{"formula": "triclinic ordered In0.1Al0.9Sb", "sg": "P1, triclinic", "case": "neutral vacancy on the aluminum sublattice (V_Al) (site 9 of 9), 40-atom cell", "xc": "HSE", "calculated largest gap near EF [eV]": 1.094, "calculated energy of the lowest unoccupied state relative to the highest occupied state [eV]": 0.000}